First-principles data

When a freestanding (111)-oriented HfO2 thin film 6 cation layers thick, cut from the ferroelectric orthorhombic Pca2_1 phase (polar axis c, with 1 × (OH⁻ added on the positive face and H⁺ added on the negative face), doped with 1 Ti for Hf per 45 Å² cell, dopants in the outermost cation layer at the polarization's positive face) is calculated with one-shot HSE06 on r2SCAN+rVV10 orbitals and geometries (remark: the same calculation in r2SCAN+rVV10 missed its lab check), the titanium segregation energy E_seg (zero at mid-film, negative = more stable) is -0.395 eV per Ti.
When a free-standing (101) film of 6 cation layers cut from tetragonal (P42/nmc) Hf0.5Zr0.5O2 (indexed on a 3.6 × 3.6 × 5.2 Å cell, Hf and Zr in alternate planes, with 2 H2O taken up on each face, doped with 1 Ti for Hf per 45 Å² cell, dopants in the outermost cation layer at the face with the higher vacuum level before doping) is calculated with PBEsol on r2SCAN+rVV10 geometries (remark: the same calculation in r2SCAN+rVV10 missed its lab check; the doped film is only metastable with the dopants in the middle), the titanium segregation energy E_seg (zero at mid-film, negative = more stable) is -0.192 eV per Ti.